Simulation summary

At the DFT (r2SCAN) level, AgCuY2 (#225) shows a volume of 22.4 Å³ per atom.

According to DFT (r2SCAN), Rh3Cu5 (Cmmm) has a shortest Cu–Cu bond length of 2.57 Å and a first-neighbor distance r(Rh–Cu) of 2.57 Å.

At the DFT (r2SCAN) level, rhombohedral europium oxyfluoride shows a hole effective mass in the ab plane of 7.6 mₑ.

At the hybrid DFT (HSE06) level, W2MnLa2Ra2O12 (#166) shows a theoretical direct band gap of 2.57 eV and a theoretical Eg (with SOC) of 2.53 eV.